Simulation summary

transition-state theory on HSE06-D3(BJ)//r2SCAN+rVV10 predicts that bis(2,4-dimethylpentadienyl)ruthenium adsorbed on a-Al2O3 with a surface OH coverage of 7.2 per nm² (2.22 nm² supercell, gas pressure 10 Pa) (remark: not checked against measurements; one patch of a glass that a learned potential made; the slab has a lower form) has a base-10 logarithm of the equilibrium fractional coverage of the intact adsorbate at 250 °C, without reactions of -2.5.
transition-state theory on HSE06-D3(BJ)//r2SCAN+rVV10 gives bis(N,N'-diisopropylacetamidinato)cobalt adsorbed on amorphous Si3N4 with 4.3 NH2 and 4.3 NH per nm² (2.33 nm² cell, gas at 10 Pa) (remark: not checked against measurements; one patch of a glass that a learned potential made; the slab has a lower form) a base-10 logarithm of the equilibrium fractional coverage of the intact adsorbate at 250 °C, without reactions of -2.9.
transition-state theory on r2SCAN+rVV10 gives Mo(CO)6 adsorbed on a full inhibitor layer of trimethoxy(phenyl)silane (bound by SiPh(OMe)3 → SiC8H11O2* + CH3O*; 1.1 per nm²) on clean TiN(100) (1.78 nm² supercell, gas pressure 10 Pa) (remark: not checked against measurements; with estimated vibrations) a base-10 logarithm of the equilibrium fractional coverage of the intact adsorbate at 250 °C, without reactions of -4.2.
transition-state theory on r2SCAN+rVV10 predicts that bis(ethylcyclopentadienyl)ruthenium adsorbed on a full inhibitor layer of octylphosphonic acid (bound by OctPO3H2 + OH* → PC8H18O3* + H2O; 4.1 per nm²), less one molecule per cell, on a-SiO2 with a surface OH coverage of 4.1 per nm² (1.45 nm² supercell, gas pressure 10 Pa) (remark: not checked against measurements; one patch of a glass that a learned potential made; the reference layer relaxed to a lower form; the slab has a lower form; with estimated vibrations) has a base-10 logarithm of the equilibrium fractional coverage of the intact adsorbate at 250 °C, without reactions of -8.1.
transition-state theory on r2SCAN+rVV10 predicts that (cyclopentadienyl)indium adsorbed on a-HfO2 with a surface OH coverage of 6.7 per nm² (1.19 nm² supercell, gas pressure 10 Pa) (remark: not checked against measurements; one patch of a glass that a learned potential made) has a base-10 logarithm of the equilibrium fractional coverage of the intact adsorbate at 250 °C, without reactions of -4.4.
transition-state theory on rev-vdW-DF2//r2SCAN+rVV10 gives tricarbonyl(trimethylenemethane)ruthenium adsorbed on a full inhibitor layer of butyltrihydroxysilane (bound by Si(nBu)(OH)3 → SiC4H11O3* + ½ H2; 5.1 per nm²) on bare Ru(0001) (1.57 nm² cell, gas at 10 Pa) (remark: not checked against measurements; with estimated vibrations) a base-10 logarithm of the equilibrium fractional coverage of the intact adsorbate at 250 °C, without reactions of -11.3.
transition-state theory on rev-vdW-DF2//r2SCAN+rVV10 gives trichloro(cyclopentadienyl)hafnium adsorbed on a full inhibitor layer of aniline (bound by aniline → C6H6N* + ½ H2; 2.7 per nm²), less one molecule per cell, on clean (110) facet of W (1.48 nm² supercell, gas pressure 10 Pa) (remark: not checked against measurements; with estimated vibrations) a base-10 logarithm of the equilibrium fractional coverage of the intact adsorbate at 250 °C, without reactions of -0.8.
transition-state theory on optB88-vdW//r2SCAN+rVV10 gives tetrakis(dimethylamido)hafnium adsorbed on a full inhibitor layer of ethanol (bound by EtOH → C2H5O* + ½ H2; 7.8 per nm²), less one molecule per cell, on pristine cubic TaN(100), distorted (1.54 nm² supercell, gas pressure 10 Pa) (remark: not checked against measurements; its electronic state is in doubt; the ideal slab's distortion is peculiar to this cell; with estimated vibrations) a base-10 logarithm of the equilibrium fractional coverage of the intact adsorbate at 250 °C, without reactions of -7.5.
transition-state theory on rev-vdW-DF2//r2SCAN+rVV10 predicts that MoCl5 adsorbed on a full inhibitor layer of butyltrihydroxysilane (bound by Si(nBu)(OH)3 → SiC4H11O3* + ½ H2; 5.2 per nm²) on clean (110) facet of Mo (1.54 nm² supercell, gas pressure 10 Pa) (remark: not checked against measurements; each molecule is taken to wait as the bound ion; the adsorbed precursor is ionized, so this holds only at about one per cell; the reference layer relaxed to a lower form; with estimated vibrations) has a base-10 logarithm of the equilibrium fractional coverage of the intact adsorbate at 400 °C, without reactions of -3.5.
transition-state theory on r2SCAN+rVV10 predicts that Mo(C6H6)2 adsorbed on clean (111) facet of Cu (0.88 nm² supercell, gas pressure 10 Pa) (remark: a structure isn't fully relaxed) has a base-10 logarithm of the equilibrium fractional coverage of the intact adsorbate at 250 °C, without reactions of -2.4.
transition-state theory on HSE06-D3(BJ)//r2SCAN+rVV10 gives H2 adsorbed on Cu2O(100) with 5.6 bridging OH per nm² (a model of copper's native oxide), carrying the product of O-H* + Ru(acac)2(CO)2 → O-Ru(acac)(CO)2* + Hacac (1.43 nm² supercell, gas pressure 10 Pa) (remark: not checked against measurements; the precursor's own reaction is doubtful; the reference surface relaxed to a lower form) a base-10 logarithm of the equilibrium fractional coverage of the intact adsorbate at 250 °C, without reactions of -2.1.